Calculated properties

Task: estimate the ωB97X-D3(BJ) result for the transition state for conversion of MoCl3F and HF into MoCl2F2 and HCl by homogeneous vapor-phase protonolysis (triplet pathway).
Answer: length of the forming H–Cl bond 1.82 Å and H–Cl Mayer bond order (forming bond) 0.26